{"compound": "monoclinic Y₂VO₅", "space_group": "C2/c, no. 15", "method": "r²SCAN+U", "energy above the ground-state hull [meV per atom]": 68, "density [g/cm3]": 4.57}
{"compound": "tetragonal In₂AsP", "space_group": "P4̄m2, no. 115", "system": "As_{In}", "method": "r²SCAN+rVV10 with HSE06 band edges", "remark": "further charges may be stable", "luminescence band width at 300 K for capture of an electron by the defect with charge +2 [eV]": 0.26}